{"formula": "BaAgSbSe3", "sg": "P21/m", "case": "(010) surface, 4.2 Å film", "xc": "hybrid DFT (HSE06)", "CBM depth below vacuum [eV]": 2.7}
{"formula": "Pt2Te3Se", "sg": "Pmc21", "xc": "MS1", "remark": "doubtful: it includes the strain energy of another functional's geometry", "excess enthalpy over a mechanical mixture of Pnma PtTe2 and Pnma PtSe2 [meV/atom]": -6.283}
{"formula": "niobium(IV) carbide", "sg": "P63/mmc", "case": "neutral C vacancy (VC) (site 1 of 2), supercell of 48 atoms", "xc": "hybrid DFT (HSE06)", "density of states within about 0.4 eV of the Fermi energy [states/eV per atom]": 0.328}
{"formula": "TaNb2MoS8", "sg": "P1", "xc": "hybrid DFT (HSE06)", "density of states within about 0.4 eV of the Fermi energy [states/eV per atom]": 0.431}
{"formula": "KGaCr2O8", "sg": "C2/m", "case": "neutral O vacancy (VO) (site 1 of 3), vs. pure elements, 36 atoms/cell", "xc": "DFT-PBEsol", "E_f [eV]": 4.0}
{"formula": "MgZr2Au3", "case": "slab model of the (101) surface, ~12 Å thick ({301} of the parent tetragonal lattice), outermost Au replaced by Hg", "xc": "hybrid DFT (HSE06)", "density of states within about 0.2 eV of the Fermi energy [states/eV per atom]": 0.624}
{"formula": "PuAl4", "sg": "Imma", "xc": "DFT-PBEsol", "remark": "not the ground state", "density of states within about 0.2 eV of the Fermi energy [states/eV per atom]": 1.466, "DOS spin polarization near E_F [%]": 72.59, "highest spin moment of any atom [μB]": 4.819}
{"formula": "Na5BrI4", "sg": "I4/mmm", "xc": "r2SCAN+SOC", "hole effective mass m_h* harmonically averaged over directions [m_0]": 0.995}
{"formula": "tantalum digermanide", "sg": "P3212", "case": "substitutional Pb impurity at the Ge site (PbGe), on 1 of 18 sublattice sites", "xc": "DFT-PBEsol", "remark": "doubtful: the average over energy may be far from the value at the Fermi level itself, and can even change the other way", "density of states within about 0.4 eV of the Fermi energy [states/eV per atom]": 0.326}
{"formula": "Sc7BCl12", "sg": "R-3", "case": "substitutional Hf impurity at the Sc site (HfSc) (next to 6 Cl), on 1 of 14 sublattice sites", "xc": "DFT (r2SCAN)", "substitution energy E_sub [eV]": 2.1}
{"formula": "hexagonal Laves phase MgIr2", "xc": "hybrid DFT (HSE06)", "remark": "doubtful: it includes the strain energy of another functional's geometry", "ΔE_f [eV per atom]": -0.3}
{"formula": "InGaSb2", "sg": "P3m1", "xc": "DFT (r2SCAN)", "C44 [GPa]": 21.46, "ν_VRH": 0.261, "longitudinal sound velocity v_l (polycrystalline) [km s⁻¹]": 3.814, "isotropic aggregate V_S [km s⁻¹]": 2.168, "θ_D from elastic constants [K]": 225.9}
{"formula": "Be2Hf", "sg": "P6/mmm", "case": "(11-20)-oriented surface, 7.5 Å thick film", "xc": "r2SCAN+SOC", "work function φ [eV]": 4.4}
{"formula": "Ni3Ge4", "sg": "C2/m", "xc": "DFT-PBEsol", "atomic volume [Å³ per atom]": 14}
{"formula": "TiPt3SSe7", "sg": "Cm", "case": "neutral Pt vacancy (site 1 of 3), 24-atom cell, from the pure elements", "xc": "optB88-vdW", "remark": "doubtful: it includes the strain energy of another functional's geometry", "E_f [eV]": 2.8}
{"formula": "ScAlGe", "sg": "Cmcm", "xc": "hybrid DFT (HSE06)", "remark": "doubtful: it includes the strain energy of another functional's geometry", "ΔE_f [eV per atom]": -0.7}
{"formula": "beta-silylpotassium", "sg": "Pnma", "case": "neutral Si vacancy (VSi), supercell of 40 atoms", "xc": "hybrid DFT (HSE06)", "mean radial displacement of the defect's first coordination shell (positive outward) [angstrom]": -0.676, "maximum change in position of a host atom [angstrom]": 1.853}
{"formula": "LaFe2C2", "sg": "Fddd", "case": "(010) surface, 4.3 Å film", "xc": "DFT (r2SCAN)", "surface energy σ [J m-2]": 1.3}
{"formula": "Rb2CaZnF6", "sg": "Fm-3m", "case": "neutral F vacancy (VF), supercell of 40 atoms", "xc": "MS1", "net spin magnetisation per cell [μB]": 1, "highest spin moment of any atom [μB]": 0.192}
{"formula": "NiTa2S6", "sg": "C2/m", "case": "two-dimensional crystal, 2-layer-thick film", "xc": "DFT-PBEsol", "density of states within about 0.2 eV of the Fermi energy [states/eV per atom]": 0.170}
{"formula": "barium platinate", "sg": "C2/m", "xc": "DFT-PBEsol", "bulk modulus [GPa]": 84}
{"formula": "RhGeTe", "sg": "Pbca", "xc": "AM05+SOC", "remark": "doubtful: it includes the strain energy of another functional's geometry", "ΔE_f [eV per atom]": -0.5}
{"formula": "La2MnPt9", "sg": "P4/mmm", "case": "neutral Mn-on-Pt antisite (site 1 of 4), 24-atom cell, from the pure elements", "xc": "SevenNet-l3i5 (machine-learned potential)", "E_f [eV]": 0.5}
{"formula": "Al5AsSb4", "sg": "I-4", "case": "substitutional Te impurity at the Sb site (TeSb), on 1 of 16 sublattice sites", "xc": "hybrid DFT (HSE06)", "remark": "doubtful: the k-mesh, or the interpolation on it, may be too coarse", "calculated maximum bandgap in the neighbourhood of the Fermi energy [eV]": 1.694}
{"formula": "Ca4Zn2Al", "sg": "R-3m", "case": "(0001) surface, 8.4 Å film", "xc": "PET-MAD-S 1.6 (machine-learned potential)", "surface energy σ [J m-2]": 0.5}
{"formula": "GdLa2O3", "case": "slab model of the (10-10) surface, thickness: approx. 9 Å, indexing: ordered cell, substitution: Y for outermost La", "xc": "hybrid DFT (HSE06)", "work function φ [eV]": 3.4}
{"formula": "SrMg2AsP", "sg": "Cmmm", "xc": "DFT-PBEsol", "ΔE_f [eV per atom]": -0.8}
{"formula": "CdSn4Se5", "sg": "I4/mmm", "xc": "PET-OMat-S (machine-learned potential)", "C44 [GPa]": 7.64, "ν_VRH": 0.310, "longitudinal sound velocity v_l (polycrystalline) [km s⁻¹]": 3.397, "isotropic aggregate V_S [km s⁻¹]": 1.782, "θ_D from elastic constants [K]": 197.5}
{"formula": "Ba2Zn6Sn3", "sg": "P31m", "case": "Cs substituting for Ba, 1 in 6", "xc": "optB88-vdW", "remark": "doubtful: it includes the strain energy of another functional's geometry", "substitution energy E_sub [eV]": 1.6}
{"formula": "TaWSi4", "sg": "P4/mmm", "case": "(110)-oriented surface, 4.6 Å thick film", "xc": "hybrid DFT (HSE06)", "calculated band gap E_g [eV]": 0.0}
{"formula": "HfZrTaTe4Se2", "sg": "Cm", "xc": "rVV10", "density of states within about 0.4 eV of the Fermi energy [states/eV per atom]": 0.437, "excess enthalpy over a mechanical mixture of Cm HfZrTaTe6 and Cm HfZrTaSe6 [meV/atom]": 0.745}
{"formula": "ZrAuGa", "sg": "P-6m2", "xc": "DFT (r2SCAN)", "cell parameter a [angstrom]": 4.344, "cell length c [angstrom]": 6.794, "density ρ [g/cm3]": 10.71, "average nearest-neighbour interatomic distance [angstrom]": 2.671, "minimum interatomic distance [angstrom]": 2.562}